First-principles data

Al₅P₃As₂ [R3m] by rSCAN (remark: doubtful: it includes the strain energy of another functional's geometry) → formation enthalpy -0.71 eV atom⁻¹
Ta₃Te [Pm3̄n] by LDA → formation enthalpy 0.02 eV atom⁻¹
Ga₄In₂P₃As₃ [P3m1] by SCAN+rVV10 (remark: doubtful: it includes the strain energy of another functional's geometry) → formation enthalpy -0.33 eV atom⁻¹
ReSSe [P-3m1] by SCAN (remark: doubtful: it includes the strain energy of another functional's geometry) → formation enthalpy -0.09 eV atom⁻¹
Al₃N₂P [Imm2] by LDA → formation enthalpy -1.27 eV atom⁻¹
Sn3H12GaN [R3m] by rVV10 → formation enthalpy 0.25 eV atom⁻¹
SrLi₂Na₂P₂ [R3̄m] by WC → formation enthalpy -0.74 eV atom⁻¹
Al₂GaInP₄ [Pmm2] by PBEsol → formation enthalpy -0.43 eV atom⁻¹
ZnCu₃V₂ [P4/mmm] by r2SCAN+rVV10 → formation enthalpy 0.05 eV atom⁻¹
NbTaAl10 [P312] by PET-OMat-S (machine-learned potential) → formation enthalpy -0.20 eV atom⁻¹
Pd₂NiTi [P4/mmm] by PBEsol → formation enthalpy -0.59 eV atom⁻¹
Zn₂MgSe₃ [P3m1] by PBEsol → formation enthalpy -0.83 eV atom⁻¹
GaAcSrO₄ [I4mm] by SevenNet-0+D3(BJ) (machine-learned potential) → formation enthalpy -2.83 eV atom⁻¹
Ta2NbAsP2 [Amm2] by TM → formation enthalpy -0.92 eV atom⁻¹
CaPdBr5 [C2/c] by HSE06 → formation enthalpy -1.17 eV atom⁻¹
ZnPd₃Ca₂ [R3̄m] by LDA → formation enthalpy -0.75 eV atom⁻¹